DFT results

aqueous-phase [Zr(C₃H₆NO₃)(OH)₃(H₂O)₂], capped octahedral, singlet, ligand bound by 1 amine N and 1 carboxyl O, protonated at alcohol O; ligand, in any protonation state: L-serinate by B3LYP-D4/C-PCM with 12 explicit outer waters -> ⟨r(Zr–O_carboxyl)⟩ 2.197 Å, mean length of the Zr–N bonds to the ligand's amine donors 2.399 Å, mean bond length ⟨Zr–OH⟩ 2.059 Å, average Zr–OH₂ bond length 2.350 Å, nHB donated to outer-shell waters 7, number of solute–outer water hydrogen bonds with the solute as acceptor 6